We ran LDA on r²SCAN+rVV10 geometries on an isolated slab with 8 metal-atom layers built from bulk ferroelectric Pca21 HfO<sub>2</sub> in the (011) orientation (polar axis along c, 5 H<sub>2</sub>O adsorbed on each surface per 37 Å² cell) (remark: not checked against measurements) and found that its polymorph energy of the bulk from which the slab was cut, measured from the monoclinic (P21/c) bulk is 48.6 meV per cation.